{"compound": "zinc telluride", "space_group": "P63mc, no. 186", "method": "a fit to the RPA's screening (on r2SCAN's bands)", "screening parameter [Å⁻¹]": 1.17}
{"compound": "H6Si2C2O3", "space_group": "C2", "method": "r2SCAN+rVV10", "V/N [Å³/atom]": 11.0}
{"compound": "(110)-oriented iridium trioxide surface", "space_group": "Im-3, no. 204", "method": "r2SCAN", "surface formation energy [J/m^2]": 0.66}
{"compound": "(210)-oriented CsCl-type MgRh surface", "space_group": "Pm-3m, no. 221", "method": "r2SCAN", "vacuum work function [eV]": 4.00}
{"compound": "(010)-oriented Ba3 F48 Hg1 P8 surface", "space_group": "Amm2, no. 38", "method": "r2SCAN", "surface formation energy [J/m^2]": 0.27}
{"compound": "K2 Sc1 Te2", "space_group": "P-3m1, no. 164", "method": "r2SCAN+rVV10", "Wulff-shape surface energy Σγ_hkl A_hkl/ΣA_hkl [J/m^2]": 0.28, "flatness of the equilibrium crystal shape": 1.39, "elongation of the equilibrium crystal shape": 1, "formation energy of a 5 nm nanoparticle [eV atom⁻¹]": -1.075}
{"compound": "F3 O3 Re1 Zn1", "space_group": "Pmn21, no. 31", "method": "r2SCAN+rVV10", "V/N [Å³/atom]": 14.4}
{"compound": "Ag12Cd6Sn4MoSiTe12Se12", "space_group": "C2", "method": "r2SCAN+rVV10", "calculated electronic band gap [eV]": 0.00}
{"compound": "F1 Gd1 I8 O23 Sn1", "space_group": "P1, no. 1", "method": "r2SCAN+rVV10", "calculated electronic band gap [eV]": 3.07}
{"compound": "(31-1)-oriented Al1 Bi1 Mn2 O8 Pb1 surface", "space_group": "Cm, no. 8", "method": "r2SCAN+rVV10", "surface formation energy [J/m^2]": 0.99}
{"compound": "thorium titanate", "space_group": "P-31m, no. 162", "method": "HSE06", "calculated minimum direct band gap [eV]": 4.95, "calculated SOC-corrected band gap [eV]": 4.80}
{"compound": "Sc6C4O", "space_group": "C2/m", "system": "(11-1) surface", "method": "r2SCAN", "vacuum work function [eV]": 3.07}
{"compound": "Al1 Ca4 Ga7 O16", "space_group": "Pmn21, no. 31", "method": "r2SCAN", "G-modulus [GPa]": 106, "elastic modulus [GPa]": 269}
{"compound": "Fe1 Mn1", "space_group": "Pmma, no. 51", "method": "r2SCAN", "mass per unit volume [g cm⁻³]": 6.88, "energy above the lowest-energy combination of other phases [meV per atom]": 138, "cohesive energy [eV atom⁻¹]": 3.81, "density of states at the Fermi level [per eV per atom]": 0.57}
{"compound": "In1 K1 Se4 Y2", "space_group": "P2/m, no. 10", "method": "r2SCAN+rVV10", "heat of formation [eV atom⁻¹]": -1.78}
{"compound": "Y3C2", "space_group": "P-3m1", "system": "(0001) surface", "method": "r2SCAN+rVV10", "surface formation energy [J/m^2]": 0.67}
{"compound": "Ca1 O1 Sc2", "space_group": "P4/nmm, no. 129", "method": "r2SCAN", "remark": "the magnetic order is undecided", "maximum local magnetic moment [μB]": 0.24, "J_s [T]": 0.07, "magnitude of the spin polarization at the Fermi level [%]": 15, "energy of the lowest non-ferromagnetic order relative to the ferromagnetic state [meV per magnetic atom]": 1}
{"compound": "F1 O47 Sn16 Tc1 Zr7", "space_group": "Cm, no. 8", "method": "PBE0", "remark": "the magnetic order is undecided", "total magnetic moment per atom [μB/atom]": 0.06}
{"compound": "Co3 Cr1 Hf2", "space_group": "R-3m, no. 166", "method": "r2SCAN", "heat of formation [eV atom⁻¹]": -0.17}
{"compound": "Ag2 Ca1 Cl8 Sn2", "space_group": "Pnn2, no. 34", "method": "r2SCAN+rVV10", "G-modulus [GPa]": 6, "elastic modulus [GPa]": 15}
{"compound": "In1 Li2 Pd2", "space_group": "R-3m, no. 166", "method": "r2SCAN+rVV10", "mass per unit volume [g cm⁻³]": 7.35, "energy above the lowest-energy combination of other phases [meV per atom]": 40, "cohesive energy [eV atom⁻¹]": 3.44, "density of states at the Fermi level [per eV per atom]": 0.35}
{"compound": "KBaSiTe3", "space_group": "C2/m", "system": "(001) surface", "method": "r2SCAN", "surface formation energy [J/m^2]": 0.19}
{"compound": "Cu4 Po4 Ti1", "space_group": "P-43m, no. 215", "method": "r2SCAN", "total magnetic moment per atom [μB/atom]": 0.00}
{"compound": "Ag4 Au7 Pd1", "space_group": "P3m1, no. 156", "method": "r2SCAN", "calculated electronic band gap [eV]": 0.00}